compound & system & functional & peak retarding force on the recoiling zinc atom [eV/Å] & height of the Zn atom above its initial position when the force peaks [Å] & zenith angle of the direction of travel as the ejected Zn clears the surface [°] & E$_{kin}$,∥(Zn) on clearing the surface [eV] & E$_{kin}$ of the slab at the instant the ejected Zn clears the surface [eV] & largest displacement of any substrate atom when the zinc atom breaks free of the surface [Å] \\
\hline
bare zinc-blende ZnS(110) & recoil ejection of Zn from the surface, single trajectory, Zn bonded to 3 S atoms of the slab and 0.56 Å lower than the highest atom, given 7.413 eV of kinetic energy along the outward normal, 1.22 nm² supercell, T = 0 K & r2SCAN molecular dynamics & 2.95 & 1.84 & 51 & 0.31 & 1.13 & 0.51 \\